Calculated properties

a free-standing (101) film of 6 cation layers cut from tetragonal (P42/nmc) ZrO2 (indexed on a 3.6 × 3.6 × 5.2 Å cell, bare, doped with 1 Ca for Zr and 1 O vacancy per 45 Å² cell, dopants in the middle layers) was studied in LDA on r²SCAN+rVV10 geometries (remark: not checked against measurements; the doped film is only metastable; includes a rearrangement of a face), where its solution energy (taking up rock-salt CaO and giving off monoclinic ZrO2) equals 0.258 eV per Ca and its magnitude of the change on doping in the vacuum-level step equals 0.26 eV.

a free-standing α-Al2O3(0001) thin film (corundum, R-3c, 7 cation layers) (hkl for a, b, c = 4.8, 4.8, 13.0 Å, (2×2) lateral supercell, no adsorbates, 2 Ca_Al and 1 V_O in each 78 Å² surface cell, dopants in the first subsurface cation layer) was studied in PBEsol on r²SCAN+rVV10 geometries (remark: not checked against measurements), where its solution energy (taking up rock-salt CaO and giving off corundum) equals 1.380 eV per Ca and its change on doping in the vacuum-level step (face near the dopants minus far face) equals -0.26 eV.